When TlCaF3 in Pm-3m is calculated with PBE0@PBE, the theoretical lowest direct bandgap is 6.567 eV.

We ran revPBE+D3(BJ) on trigonal AlBN₂ in No. 164 (remark: doubtful: it relaxed to a cell whose proportions differ from the given one's by over 8%) and found that its volume per atom is 11 Å³/atom.

When Pb4TeSe3 in Pm-3m (-1.2% uniaxial strain along [111]) is calculated with GFN1-xTB (tight binding), the volume per atom is 27 Å³/atom.

When orthorhombic SnNiAgO₄ in No. 74 is calculated with DFT (r2SCAN), the largest local spin magnetic moment μ_spin is 1.340 μB.

When trigonal Sn₂TiSe₆ in No. 164 is calculated with PBE+D3(BJ), the formation energy per atom is -0.6 eV per atom.

We ran SevenNet-0 (machine-learned potential) on SnGe3Si2N8 in Pm and found that its B0 is 165 GPa.

When monoclinic In₃Sc₂YN₆ in No. 12 (+1% (010) biaxial strain) is calculated with DFT (PBEsol), the theoretical bandgap energy is 1.7 eV.

We ran hybrid DFT (HSE06) on hexagonal Al₂TeSe in No. 187 and found that its theoretical lowest direct bandgap is 1.937 eV.